Computed values

At the HISS level, ZrSnS3Se (space group Pmn21) shows a theoretical width of the largest electronic gap close to E$_F$ of 1.073 eV and a theoretical ε(lowest unoccupied) − ε(highest occupied) of 1.073 eV.

According to r2SCAN, triclinic FePdPt$_3$ (space group P-1, #2) has a density of 16.81 g/cm^3, a nearest-neighbor distance averaged over all atoms of 2.677 Å, a lattice parameter a of 4.760 Å, a b-axis lattice constant of 5.495 Å, a lattice constant c of 6.175 Å and an average distance d$_{avg}$ from Pt to the 12 nearest atoms of 2.754 Å.

According to r2SCAN+D3(BJ), a nanosheet of Sb4SSeTe4 (space group Cm, #8) (1 layer) has an energy of cleavage of 0.35 J/m^2.

According to r2SCAN, orthorhombic AgCuIn$_2$Bi$_2$ (space group F222, #22) has a formation energy of 0.13 eV atom⁻¹.

According to HSE06, a neutral v$_{\mathrm{C}}$ center (next to 6 Ta) in trigonal HfTa$_3$C$_2$As$_2$ (space group P3m1, #156) (supercell of 32 atoms) has a density of states within about 0.4 eV of the Fermi energy of 0.258 states/eV per atom.

According to PET-OMat-S (machine-learned potential), the (101) surface plane of tetragonal Ti$_4$Fe$_5$Ga (space group P4/mmm, #123) (8.6-Å-thick slab) has a surface energy per unit area of 2.58 J/m^2.

According to HSE12, a Cd$_{\mathrm{W}}$ center in orthorhombic tungsten diphosphide (space group Cmc2$_1$, #36) (sublattice concentration 1/12) has a density of states within about 0.4 eV of the Fermi energy of 0.125 states/eV per atom.

According to GAM, monoclinic InGaAl4SbAs5 (space group Cm) (remark: doubtful: the gap is so narrow that the bands may be inverted) has an electron band mass of 0.04 m0.